Simulation summary

1. low-density a-InGaZnO4 model with ρ = 4.75 g·cm⁻³, O atom (bonded to 1 In, 1 Ga and 2 Zn at 1.90 to 2.48 Å), undefected host, quenched structure no. 2: LAK on r²SCAN geometries (remark: such values missed their lab check; a learned potential made the glass) nuclear quadrupole coupling constant C_Q of ¹⁷O 2.84 MHz